Computed values

Q: What does rVV10 give for USi<sub>2</sub> (space group #141)?
A: The μ<sub>spin</sub>(U) is 1.71 μB.

Q: What does hybrid DFT (HSE06) give for Rb<sub>3</sub>Nb<sub>2</sub>AsSe<sub>11</sub> (space group #9)?
A: The formation energy is -0.9 eV atom⁻¹.